Computed values

outward H diffusion step at the CoSi(100) surface terminated by Co and Si, H overlayer of areal density 10.3 nm⁻² (8 atoms per cell), most weakly held atom rising from its optimal site 2.15 to 4.3 Å beneath the surface to its optimal site no more than 2.15 Å beneath it, remainder left adsorbed | rev-vdW-DF2 (remark: not checked against measurements; metastable, as a structure with two adatoms bonded lies lower; a lower minimum on the inner side makes the barrier from there higher; not the effective barrier, as the route passes a lower minimum that would trap the atom) | energy of the saddle point relative to the starting site (without zero-point energy) 0.49 eV
F diffusing outward at the Ru/Si-terminated (110) surface of RuSi in the CsCl structure, F overlayer of areal density 9.6 nm⁻² (7 atoms per cell), most weakly held atom rising from its optimal site 2.15 to 4.3 Å beneath the surface to its optimal site no more than 2.15 Å beneath it, remainder left adsorbed | r2SCAN+rVV10 on rescaled rev-vdW-DF2 geometries (remark: not checked against measurements; the saddle leads to a state with a displaced host atom; not the effective barrier, as the route passes a lower minimum that would trap the atom) | energy of the saddle point relative to the starting site (without zero-point energy) 0.33 eV
near-surface H diffusion into the Si-terminated TaSi2(10-12) slab, 1.0 H/nm², most stable site at depth ≤ 2.15 Å → most stable site at 2.15–4.3 Å depth | rev-vdW-DF2 (remark: not checked against measurements; not the effective barrier, as the route passes a lower minimum that would trap the atom) | energy of the saddle point relative to the starting site (without zero-point energy) 0.48 eV
near-surface O diffusion into the Si-terminated Mo3Si(110) slab, O overlayer of areal density 4.4 nm⁻² (3 atoms per cell), most weakly held atom penetrating from its optimal site no more than 2.15 Å beneath the surface to its optimal site 2.15 to 4.3 Å beneath it, remainder left adsorbed | BEEF-vdW on rescaled rev-vdW-DF2 geometries (remark: not checked against measurements; a host atom moved far off its site; not the effective barrier, as the route passes a lower minimum that would trap the atom) | energy of the saddle point relative to the starting site (without zero-point energy) 2.12 eV
N in-diffusion at Ni/Si-terminated NiSi(010), cell convention b < a < c, the least tightly bound atom in a 10.4 N/nm² overlayer (6 per cell), the others kept adsorbed, most stable site with d ≤ 2.15 Å → most stable site with 2.15 Å ≤ d ≤ 4.3 Å, d the depth | r2SCAN+rVV10 on rescaled rev-vdW-DF2 geometries (remark: not checked against measurements; a host atom moved far off its site; metastable, as a structure with a displaced host atom lies lower; a whole plane shifted sideways, so it may depend on the slab's size; not the effective barrier, as the route passes a lower minimum that would trap the atom) | energy of the saddle point relative to the starting site (without zero-point energy) 1.73 eV
near-surface B diffusion into the Si-terminated NbSi2(10-12) slab, 1.0 B/nm², most stable site at depth ≤ 2.15 Å → most stable site at 2.15–4.3 Å depth | RPBE on rescaled rev-vdW-DF2 geometries (remark: not checked against measurements; a lower minimum on the outer side makes the barrier from there higher; the saddle leads to a state with a displaced host atom; not the effective barrier, as the route passes a lower minimum that would trap the atom) | energy of the saddle point relative to the starting site (without zero-point energy) 1.54 eV